Computed values

clean monoclinic HfO2(-111) surface, surface Hf atom (bonded to 6 O, and to O of the adsorbate; 1.0 Å below the adsorbate-free surface's top heavy atom; one of 2 alike) beside intact adsorbed acetylacetone (enol), adsorbed at an areal density of 0.76/nm² | PBEsol ΔSCF on r²SCAN+rVV10 geometries (remark: its lab check passed, but had no case like this; its calibration, in a metal, may not carry over; at best metastable, as a reacted form is lower; less sure for a transition metal in a compound) | Hf 4f7/2 XPS binding energy referred to the vacuum level of the surface before adsorption and calibrated to a single measured peak: 21.28 eV